{"formula": "amorphous In-Ga-Zn oxide (In:Ga:Zn = 1:2:1)", "case": "O atom (bonded to 2 Ga and 1 Zn at 1.84 to 1.94 Å) (the higher in coupling of 2 such), defect-free, quenched sample 4", "xc": "HSE06 on r²SCAN geometries", "remark": "such values missed their lab check; a learned potential made the glass", "¹⁷O quadrupolar coupling constant C_Q [MHz]": 5.62}
{"formula": "AlAs", "sg": "F-43m", "case": "hydrogen interstitial at an intrinsic-type stacking fault with (111) fault plane, charge +1", "xc": "HSE06 on r²SCAN geometries", "remark": "not checked against measurements", "minimum segregation energy over sites in the planar fault, for the side of the polar fault on which the defect has the lower energy, negative if bound to the fault [eV]": -0.045}
{"formula": "the aqueous cleavage of the Si-Si bond of Si(SiH3)(OH)2-SiH3 (a cluster model of silicon) by HF2⁻", "case": "3 further explicit waters, etchant at 1 mol/L, associative path", "xc": "ωB97M-V/SMD//B3LYP-D4", "remark": "this method missed its lab check", "reactant-complex free energy at 25 °C, referenced to the free reactants [kJ mol⁻¹]": 13.8, "first transition-state Gibbs energy referenced to infinitely separated reactants (silicon–fluorine bond formation and 2 hydrogen transfers, 25 °C) [kJ mol⁻¹]": 43.3, "Gibbs free energy of the first intermediate (adduct) relative to the separated reactants at 25 °C [kJ mol⁻¹]": 29.2, "Gibbs energy change from the separated reactants to transition state 2 (Si–Si bond scission) at 25 °C [kJ mol⁻¹]": 46.8, "G(INT2) − G(separated reactants) at 25 °C (bond broken, new group on the center) [kJ mol⁻¹]": 35.4, "relative free energy of the product complex (PC) at 25 °C, with the sum of the isolated reactants set to zero [kJ mol⁻¹]": -112.0}
{"formula": "HCN on Ru(10-15)", "xc": "r²SCAN+rVV10//rev-vdW-DF2", "remark": "the same calculation in rev-vdW-DF2 missed its lab check on binding energies", "harmonic free energy of adsorption at 10 Pa and 200 °C [eV]": -1.69, "harmonic free energy of adsorption at 10 Pa and 300 °C [eV]": -1.43, "harmonic free energy of adsorption at 10 Pa and 400 °C [eV]": -1.17}